Calculated properties

According to PBEsol, the band of the O-H stretch of OH bonded to Si (5 modes per cell) at the reacting site before the step O-H* + MoO2Cl2 → O-MoO2Cl* + HCl on Si(111), with one OH on each top Si atom (1.2 nm² cell) (remark: not checked against measurements; an idealized termination) has an IR intensity per cell with the field normal to the surface of 73 km/mol.
According to rev-vdW-DF2, the band of the Ti-O stretch of O bonded to Mo and Ti (mixed with the Mo-O stretch of O bonded to Mo and Ti; the higher in wavenumber of 2 such; one mode per cell) at the reacting site after the step MoO2Cl2 → MoO2Cl* + Cl* on bare TiN(100) (slab model with a cell area of 1.2 nm²) (remark: not checked against measurements; the product may have lower forms) has an IR intensity per cell with the field normal to the surface of 6.7 km/mol.
According to PBEsol, the band of the O-H stretch of OH bonded to B and Hf (mixed with the O-H stretch of weakly hydrogen-bonded OH bonded to Si; one mode per cell) at the reacting site after the step B-O-H* + HfCl4 → B-O-HfCl3* + HCl (earlier: BCl3 binds at O-H and loses Cl as HCl, then H2O replaces the grafted group's Cl with OH, releasing HCl (twice)) on α-cristobalite SiO2(101) with 4.9 single silanols per nm² (1.6 nm² cell) (remark: not checked against measurements; the product may have lower forms; rough, from few k-points) has an absolute IR intensity A per cell (E ∥ surface, both directions summed) of 190 km/mol.
According to PBEsol, the band of the bend of OH bonded to Ga (the higher in wavenumber of 2 such; one mode per cell) at the reacting site before the step O-H* + MoO2Cl2 → O-MoO2Cl* + HCl on InGaZnO4 (amorphous, surface OH: 6.9 nm⁻²) (slab model with a cell area of 1.2 nm²) (remark: not checked against measurements; one small patch, and a learned potential made the glass) has an IR intensity per cell with the field normal to the surface of 20 km/mol.
According to rev-vdW-DF2, the band of the umbrella of CH3 bonded to N (mixed with the antisymmetric deformation of CH3 bonded to N; one mode per cell) at the reacting site after the step SiMe3(NMe2) → SiMe3* + NMe2* on Ru(0001) with hcp-site O at one-quarter-monolayer coverage in a (2×2) arrangement (slab model with a cell area of 1.0 nm²) (remark: not checked against measurements; the product may have lower forms) has an IR intensity per cell with the field normal to the surface of 0.2 km/mol.
At the PBEsol level, the band of the symmetric Si-Cl stretch of Cl bonded to Si (mixed with the motion of the slab's own bonds; one mode per cell) at the reacting site after the step O-H* + SiCl4 → O-SiCl3* + HCl on hydroxyl-covered (0001) face of alpha-Al2O3 with 15.3 bridged OH groups/nm² (slab model with a cell area of 1.4 nm²) (remark: not checked against measurements; the product may have lower forms; less sure, as it couples to atoms that were held; rough, from few k-points) shows an absolute IR intensity A per cell (E ∥ surface, both directions summed) of 13 km/mol.
At the rev-vdW-DF2 level, the band of the antisymmetric C-H stretch of CH3 bonded to Si (6 modes per cell) at the reacting site after the step O-H* + SiMe3(NMe2) → O-SiMe3* + HNMe2 on β-Si3N4(0001) with 6.0 OH/nm² and 6.0 NH/nm² (slab model with a cell area of 1.5 nm²) (remark: not checked against measurements; the product may have lower forms) shows an IR intensity per cell with the field normal to the surface of 13 km/mol.
According to PBEsol, the band of the symmetric P-H stretch of PH2 bonded to Ge (one mode per cell) at the reacting site after the step PH3(g) → PH2* + H* (at the two atoms of one dimer (bare Ge and bare Ge)) on clean Ge(001)-2×1 (2.6 nm² cell) (remark: not checked against measurements; the product may have lower forms) has an IR intensity per cell with the field normal to the surface of 1.3 km/mol.
According to r²SCAN+rVV10, the band of the wag of NH2 bonded to two Mo (one mode per cell) at the reacting site after the step NH3 → NH2* + H* (NH3 dissociates at a bond to H) on Mo(110)-(2×1)-O with O in threefold hollows at half-monolayer coverage (slab model with a cell area of 1.1 nm²) (remark: not checked against measurements; the product may have lower forms) has an IR intensity per cell with the field normal to the surface of 0.0 km/mol.
According to PBEsol, the band of the C-C stretch of CH3 bonded to C (one mode per cell) at the reacting site after the step O-H* + ZnEt2 → O-ZnEt* + C2H6 on hydroxylated (-111) surface of monoclinic HfO2 with 2.3 terminal OH/nm² and 2.3 bridging OH/nm² (slab model with a cell area of 1.3 nm²) (remark: not checked against measurements; the product may have lower forms) has an IR intensity per cell with the field normal to the surface of 0.0 km/mol.
According to rev-vdW-DF2, the band of the Si-O stretch of OH bonded to Hf and Si (2 modes per cell) at the reacting site after the step O-H* + Hf(NMe2)4 → O-Hf(NMe2)3* + HNMe2 on 4H-SiC(0001), with one OH on each top Si atom (1.0 nm² cell) (remark: not checked against measurements; an idealized termination; the product may have lower forms) has an IR intensity per cell with the field normal to the surface of 34 km/mol.
According to PBEsol, the band of the symmetric N-C stretch of CH3 bonded to N (one mode per cell) at the reacting site after the step SiMe3(NMe2) → SiMe3* + NMe2* on clean hexagonal La2O3(0001) (slab model with a cell area of 1.2 nm²) (remark: not checked against measurements; the product may have lower forms) has an IR intensity per cell with the field normal to the surface of 23 km/mol.
According to rev-vdW-DF2, the band of the symmetric Rh-Si stretch of SiH bonded to three Rh (one mode per cell) at the reacting site after the step SiH2Cl* → SiH2* + Cl* (earlier: SiH2Cl2 dissociates at its bond to Cl) on bare Rh(111) (1.0 nm² cell) (remark: not checked against measurements; the product may have lower forms) has an IR intensity per cell with the field normal to the surface of 2.3 km/mol.
According to rev-vdW-DF2, the band of the antisymmetric deformation of CH3 bonded to Si (mixed with the antisymmetric deformation of CH3 bonded to N; 7 modes per cell) at the reacting site after the step SiMe3(NMe2) → SiMe3* + NMe2* on bare InP(110) (slab model with a cell area of 1.5 nm²) (remark: not checked against measurements; the product may have lower forms) has an IR intensity per cell with the field normal to the surface of 4.7 km/mol.